Simulation summary

| Compound | Method | Remark | 200 °C forward rate constant, log10(k/s⁻¹) | 300 °C forward rate constant, log10(k/s⁻¹) | 400 °C forward rate constant, log10(k/s⁻¹) | log10 of the site-normalized backward rate constant in s⁻¹ at unit coverages, 300 °C |
|---|---|---|---|---|---|---|
| CHNH2(ads) → CHNH(ads) + H(ads) on Si-terminated NiSi2(111) | harmonic transition-state theory on rev-vdW-DF2 | this method missed its lab check on barriers | 6.7 | 7.7 | 8.5 | 6.9 |